r2SCAN+rVV10 gives the reaction SiH2Cl2(g) → SiH2Cl* + Cl* (dissociative adsorption) at the two atoms of one dimer (bare Si and bare Si) on otherwise H-covered Si(001)-2×1, with one C atom just under the site (2.36 nm² cell) a R(Si-Si) in the transition-state geometry, new bond of 3.02 angstrom, a d(Cl–Si) at the TS (bond formed) of 2.39 angstrom, a transition-state interatomic distance of the Si–Cl bond broken in the reaction of 2.17 angstrom and a lower bound on the TS imaginary frequency of 57 cm⁻¹. r2SCAN+rVV10 gives the reaction SiH2Cl2(g) → SiH2Cl* + Cl* (dissociative adsorption) at the two atoms of one dimer (bare Si and bare Si) on otherwise hydrogen-covered silicon (001)-(2×1) surface (2.36 nm² supercell) a R(Si-Si) in the transition-state geometry, new bond of 3.01 angstrom, a d(Cl–Si) at the TS (bond formed) of 2.39 angstrom, a transition-state interatomic distance of the Si–Cl bond broken in the reaction of 2.17 angstrom and a lower bound on the TS imaginary frequency of 58 cm⁻¹. r2SCAN+rVV10 predicts that the reaction Si2H6(g) → Si2H5* + H* (dissociative adsorption) at the two atoms of one dimer (bare Si and bare Si) on clean Ge(001)-(2×1) with its surface layer replaced by Si (2.56 nm² supercell) has a R(Si-Si) in the transition-state geometry, new bond of 2.94 angstrom, a d(H–Si) at the TS (bond formed) of 1.62 angstrom, a transition-state interatomic distance of the Si–H bond broken in the reaction of 1.69 angstrom and a lower bound on the TS imaginary frequency of 129 cm⁻¹. r2SCAN+rVV10 predicts that the reaction SiH3CH3(g) → SiH2CH3* + H* (dissociative adsorption) at the two atoms of one dimer (bare Si and bare Si) on clean Si0.75Ge0.25(001) 2x1 (2.41 nm² supercell) (remark: one random arrangement of the alloy) has a R(Si-Si) in the transition-state geometry, new bond of 2.80 angstrom, a d(H–Si) at the TS (bond formed) of 1.59 angstrom, a transition-state interatomic distance of the Si–H bond broken in the reaction of 1.74 angstrom and a lower bound on the TS imaginary frequency of 141 cm⁻¹. r2SCAN+rVV10 predicts that the reaction SiH2Cl2(g) → SiHCl2* + H* (dissociative adsorption; SiHCl2 goes to the Si atom and H to the Ga atom) at the two atoms of one dimer (bare Si and bare Ga) on clean Si(001) 2×1 (2.36 nm² supercell) has a R(Si-Si) in the transition-state geometry, new bond of 2.65 angstrom, a d(H–Ga) at the TS (bond formed) of 1.70 angstrom, a transition-state interatomic distance of the Si–H bond broken in the reaction of 1.67 angstrom and a lower bound on the TS imaginary frequency of 72 cm⁻¹. r2SCAN+rVV10 predicts that the reaction Si2Cl6 → SiCl3* + SiCl3* on TiN(100) (clean surface) (surface cell area 1.16 nm²) has a Si-Si separation in the transition state, bond broken in the reaction of 3.73 angstrom and a lower limit of the transition-state imaginary frequency of 59 cm⁻¹. r2SCAN+rVV10 predicts that the reaction SiH2Cl2(g) → SiH2Cl* + Cl* (dissociative adsorption) at the two atoms of one dimer (bare Si and bare Si) on H-precovered Si0.25Ge0.75(001)-(2×1), reaction site excepted (2.51 nm² supercell) (remark: one random arrangement of the alloy) has a R(Si-Si) in the transition-state geometry, new bond of 3.01 angstrom, a d(Cl–Si) at the TS (bond formed) of 2.40 angstrom, a transition-state interatomic distance of the Si–Cl bond broken in the reaction of 2.17 angstrom and a lower bound on the TS imaginary frequency of 59 cm⁻¹. r2SCAN+rVV10 predicts that the reaction SiH2Cl2(g) → SiH2Cl* + Cl* (dissociative adsorption; SiH2Cl goes to the Si atom and Cl to the Sb atom) at the two atoms of one dimer (bare Si and bare Sb) on otherwise hydrogen-covered silicon (001)-(2×1) surface (2.36 nm² supercell) (remark: other bonds change too; the surface rearranged as it relaxed) has a R(Si-Si) in the transition-state geometry, new bond of 2.37 angstrom, a d(Cl–Sb) at the TS (bond formed) of 3.27 angstrom, a transition-state interatomic distance of the Si–Cl bond broken in the reaction of 2.50 angstrom and a lower bound on the TS imaginary frequency of 236 cm⁻¹.